Simulation summary

m-ZrO₂, nickel substituting for zirconium, charge +1, spin 1/2, about C1 symmetry, nucleus: Ni with 6 O at 1.84 to 2.05 Å, part of the defect, 1.93 Å from the atom with the most spin; HSE06 (remark: transition-metal guests' couplings missed their lab check; a lower, rearranged state exists; much of the isotropic part may be the PAW potential's error; the orbital term is left out, and may be large); ⁶¹Ni A-tensor principal value (smallest in magnitude): 15.4 MHz; nickel-61 hyperfine interaction tensor eigenvalue of second-largest magnitude: 19.3 MHz; ⁶¹Ni principal hyperfine coupling constant (largest in magnitude): 19.9 MHz; core spin-polarization part of the ⁶¹Ni Fermi contact interaction: -4.80 MHz
anatase TiO₂, nickel substituting for titanium, charge -1, spin 1/2, about D2d symmetry, nucleus: Ni with 6 O at 1.85 to 1.99 Å, part of the defect and with the most spin; HSE06 (remark: transition-metal guests' couplings missed their lab check; much of the isotropic part may be the PAW potential's error; the orbital term is left out, and may be large); ⁶¹Ni A-tensor principal value (smallest in magnitude): -0.54 MHz; nickel-61 hyperfine interaction tensor eigenvalue of second-largest magnitude: -0.54 MHz; ⁶¹Ni principal hyperfine coupling constant (largest in magnitude): 230 MHz; core spin-polarization part of the ⁶¹Ni Fermi contact interaction: 93.5 MHz